DFT results

free-standing (100) slab of antipolar orthorhombic (Pbca) HfO2 with 2 cation layers, indexed on a 10.0 × 5.2 × 5.0 Å cell, bare
functional: r2SCAN+rVV10
remark: not checked against measurements; the k-mesh can miss a band edge
bulk-referenced electron affinity (average of the two surfaces): 2.62 eV